Formula & Space group & Case & Method & Extent of the slab's atomic coordinates along the surface normal [angstrom] & min. internuclear distance [angstrom] \\
\hline
Rb3CrH6(110) slab & No. 225 & 9.3 Å slab & HSE06 & 8.383 & 1.733 \\
CsNa2H2F(010) slab & No. 71 & 4.6 Å slab & HSE06 & 2.568 & 2.171 \\
SrHN & Cmcm & (001) surface, 13.6 Å film & HSE06 & 12.61 & 1.032 \\
NaSr3Sb2H(010) slab & No. 71 & 12.2 Å slab & r²SCAN & 10.80 & 2.381 \\
Sr2PtH6 & Cmce & (110) surface, 10.2 Å film & HSE06 & 9.686 & 1.647 \\
Cs5HF4(110) slab & No. 87 & 13.4 Å slab & HSE06 & 12.39 & 2.788 \\
Hf2PdH2(101) slab & No. 139 & 6.1 Å slab & r²SCAN & 5.094 & 1.909 \\
laurionite-type SrHOI(010) slab & - & 8.4 Å slab & HSE06 & 8.399 & 0.955 \\
HNiOCl(010) slab & No. 160 & 8.1 Å slab & PBEsol & 7.157 & 0.980 \\
CsRbHOCl(010) slab & No. 8 & 8.6 Å slab & r²SCAN & 11.27 & 0.961 \\
H2MnOCl2(100) slab & No. 62 & 4.4 Å slab & HSE06 & 5.305 & 0.958 \\
K2AgCoH6 & P-3m1 & (11-20) surface, 8.4 Å film & HSE06 & 7.707 & 1.545 \\